Simulation summary

Q: What does SG4 give for AlCuSSe (I212121)?
A: The computed energy gap is 1.3 eV.